compound & space group & system & theory & remark & result \\
\hline
interstitial O2 molecule in a-InZnO with In:Zn = 5:1 & - & void-adjacent site where it sits as triplet O2 in charge state 0, neither O bonded to a metal & HSE06 (relaxed in HSE06) & a learned potential made the glass; not checked against measurements, and a related check on crystals missed; one site in one model; includes a lasting rearrangement of the glass & transition level (0/2-) below E_c -0.03 eV; double acceptor level (-/2-) below E_c -0.10 eV \\
LiTaO3 & R3c & LiNbO3-type structure, in compression along [10-10], other stresses relaxed & r²SCAN & - & dilatation ΔV/V_0 at an applied compressive strain of 12% -7.1 %; dilatation ΔV/V_0 at an applied compressive strain of 14% -8.4 %; dilatation ΔV/V_0 at an applied compressive strain of 16% -9.7 % \\
non-crystalline In–Ga–Zn oxide with [In]:[Ga]:[Zn] = 2:1:3 & - & O atom (neighbours Ga at 1.85 Å (which has 3 O), Zn at 1.90 Å (3 O), Zn at 1.97 Å (4 O); 3.13 Å from the defect) at an O vacancy (charge +1; the missing O was bonded to 1 Ga and 2 Zn; nearest metals Ga at 1.7 Å, Zn at 2.0 Å, Zn at 2.1 Å, Zn at 3.0 Å and Ga at 3.5 Å) & LAK on r2SCAN geometries & not checked against measurements; a learned potential made the glass; this form is never the stable one in HSE06 & one-third of the trace of the ¹⁷O hyperfine tensor -41.6 MHz; ¹⁷O hyperfine principal value (smallest in magnitude) -29.6 MHz; ¹⁷O HFC tensor principal value of intermediate magnitude -30.0 MHz; principal value of A(¹⁷O) with the largest magnitude -65.3 MHz \\
amorphous SiBCN with 8% H (modelled as Si28B24N54C8H10) & - & reaction Si-N + H2 → Si-H + H-N of one molecule with one Si-N bond, at one 1.9 Å bond picked for a low product, with the attacked Si bonded to 3 N and 1 C, and the leaving N to 1 B and 2 Si at angles of 103° and 154° to the bond, in the product & r2SCAN+rVV10 & the glass is a bond-switching model; other bonds change too & Bader charge on Si at the site of attack 2.87 e; Bader charge on the leaving N atom -2.00 e; Bader charge on the attacking H atom of the molecule -0.66 e; QTAIM charge of the transferred H atom 0.45 e \\
electron-impact ion-pair formation from gas-phase CuCl(NH2) yielding CuCl⁺ and NH2⁻ & - & - & PBE0-D3(BJ)//ωB97X-D3(BJ) & not checked against measurements; the double hybrid and the other functionals disagree & 0 K thermochemical threshold energy 11.83 eV \\
fifth transition state in the aqueous cleavage of the Ge-O bond of GeF3-OSiH3 (a cluster model of SiGe's oxide) by HCl & - & 3 further explicit waters, etchant at 1 mol/L, its parts already together, associative path; at this point: Ge-O breaks & ωB97M-V/SMD//B3LYP-D4 & - & Ge(central)–O(leaving) Wiberg index 0.05; IAO net charge q(Ge) of the central atom 1.70 e; leaving-oxygen IAO charge -0.86 e \\
the gas-phase dissociation SiH2Br⁺ → SiHBr + H⁺ & - & - & ωB97M-V//ωB97X-D3(BJ) & not checked against measurements & reaction energy for dissociation at 0 K 8.14 eV \\
uncovered Cu(111) substrate & - & one impact of a neutral 15 eV Ar atom, perpendicular incidence, nominal impact point 0.1 Å from the midpoint of the top layer's widest interatomic gap, incidence axis 1.36 and 1.47 Å from Cu atoms in that layer, T_s = 0 K, depth zero at the host's topmost atom and increasing into the bulk & r2SCAN molecular dynamics & one trajectory, not a mean & increase in potential energy at t = 65.5 fs 8.40 eV; increase in potential energy at t = 88.9 fs 6.34 eV; increase in potential energy at t = 110.4 fs 7.98 eV; increase in potential energy at t = 130.5 fs 8.29 eV; increase in potential energy at t = 150.5 fs 7.92 eV; increase in potential energy at t = 193.5 fs 4.18 eV \\
low-density a-InGaZnO4 (ρ = 5.24 g/cm³) & - & Zn atom (bonded to 4 O; 2.64 Å from the defect) at interstitial H (charge -1; as H on metal; nearest metals In at 1.8 Å, In at 1.9 Å, Zn at 2.6 Å, Ga at 2.8 Å and In at 3.4 Å) & r²SCAN & not checked against measurements; a learned potential made the glass; usually not the lowest form at this charge; includes a lasting rearrangement of the glass; without the cell's charged background, about 0.2 eV higher per unit of positive charge; with the core hole its sign may differ & ΔE_B(Zn 1s, initial state) with respect to the pristine-film Zn average -0.06 eV; initial-state Zn 1s core-level binding energy shift relative to the same atom in the defect-free structure 0.09 eV \\
Si–N bond cleavage in SiF3-N(SiH3)2 (a silicon nitride cluster model) by OH⁻ with N(CH3)4⁺ in aqueous solution & - & 1 M pre-complexed etchant, +3 explicit H2O, associative route, alternative to the lowest route found & r2SCAN-D4/SMD//B3LYP-D4 & this method missed its lab check; rough, as a constrained structure stands in for a saddle; ωB97M-V's Si-N barriers are far below those from measured etch rates & Gibbs free energy of activation ΔG‡ at 25 °C for the greatest climb from the reactants or any previously reached minimum 71.7 kJ mol⁻¹ \\
dissociative ionization of gaseous Fe(CO)2(NO)2 to Fe(CO)(NO)2⁺ + CO + 2e⁻ by electron impact & - & - & PBE0-D3(BJ)//ωB97X-D3(BJ) & not checked against measurements & 0 K thermochemical threshold energy 8.89 eV \\
bare Mo(110) & - & reaction [C4H10O3P]* + Ru(tmm)(CO)3 → [C4H10O3P]Ru(tmm)(CO)2* + CO (Ru(tmm)(CO)3 = tricarbonyl(trimethylenemethane)ruthenium) at a full inhibitor layer of butylphosphonic acid (bound by BuPO3H2 → PC4H10O3* + ½ H2; 5.9 per nm²), 1.54 nm² cell, gas at 10 Pa & transition-state theory on optB88-vdW//r2SCAN+rVV10 & not checked against measurements; from a constrained structure, not a true saddle; the final products' energy is unknown; with estimated vibrations & lg(r_net / s⁻¹) per site, competing pathways excluded, T = 150 °C -84.7; lg(r_net / s⁻¹) per site, competing pathways excluded, T = 250 °C -69.1; lg(r_net / s⁻¹) per site, competing pathways excluded, T = 350 °C -58.4 \\
two-atom system of uncharged B and Na in free space & - & lowest-lying state found, central collision (b = 0), energy in the centre-of-mass frame & scalar-relativistic Hartree-Fock & not checked against measurements & distance of closest approach at 1 eV 1.855 Å; distance of closest approach at 3 eV 1.574 Å; distance of closest approach at 10 eV 1.189 Å; distance of closest approach at 30 eV 0.859 Å; distance of closest approach at 100 eV 0.605 Å; distance of closest approach at 300 eV 0.4173 Å \\
gaseous AsH2(NCO)⁺ & - & doublet, cation of: (isocyanato)arsine & ωB97X-D3(BJ) & - & vibrational zero-point energy 0.803 eV; lowest vibrational frequency in the harmonic approximation 109 cm^-1; maximum harmonic vibrational wavenumber 2369 cm^-1 \\
the aqueous cleavage of the Si-Si bond of Si(OSiH3)(SiH3)(OH)-SiH3 (a cluster model of silicon with oxygen) by HF2⁻ & - & 3 further explicit waters, etchant at 1 mol/L, associative path & r2SCAN-D4/SMD//B3LYP-D4 & this method missed its lab check & Gibbs free energy of activation ΔG‡ at 25 °C for the greatest climb from the reactants or any previously reached minimum 48.4 kJ mol⁻¹; log10 of the Eyring rate constant per bond (s⁻¹) at 25 °C and 1 M etchant 4.3 \\
quartz (SiO2) & P3221 & vacancy–As defect pair (V_O–As_Si), most stable geometry for each charge state & HSEsol & not checked against measurements & defect relaxation volume in charge state -1 at E_F = E_VBM 4.0 Å^3; relaxation volume at charge -1, Fermi level at the bottom of the conduction band -12.7 Å^3; ∂E^f/∂ε_biax, (001) plane, tensile ε > 0, q = -1, E_F = VBM -16 meV/%; dE_f/dε for uniaxial stress ∥ [100] (ε > 0 in tension, q = -1, E_F = E_VBM, min. over orientations) -33 meV/%; upper limit over orientations of the formation energy vs. tensile strain slope, uniaxial stress along [100], charge -1, Fermi energy at the valence band edge 19 meV/% \\